{"formula": "Au1 Cu2 Ni1 Sn2", "sg": "C2/m", "case": "(100)-oriented surface, slab thickness = 6.5 Å", "xc": "HSE06 hybrid DFT", "computed bandgap [eV]": 0.00}